Calculations on oxygen interstitial close to the amorphous HfO2/amorphous SiO2 interface (1.8 Å into the amorphous HfO2 from interface 2, bonded to 4 Hf at charge +2, bonded to 2 Hf + 1 Si at charge -2) with HSE06 (remark: one site in one model; includes a wider rearrangement of the stack; the defect moves or rebonds away from this site; not converged with the cell's size; this method missed its lab check) yield a defect level (+2/0) above EV of a-HfO2 of 1.31 eV, a thermodynamic transition level (+2/0), energy below the conduction band minimum of amorphous HfO2 of 4.24 eV, a defect level (+2/0) above EV of a-SiO2 of 1.81 eV and a thermodynamic transition level (+2/0), energy below the conduction band minimum of amorphous SiO2 of 5.67 eV. Calculations on gaseous SF5Cl (name: chloropentafluorosulfur) with ωB97M-V//ωB97X-D3(BJ) yield a cation relaxation energy (E_relaxed − E_neutral geometry) of -0.88 eV and an energy of the relaxed anion relative to the anion at the neutral geometry of -1.78 eV.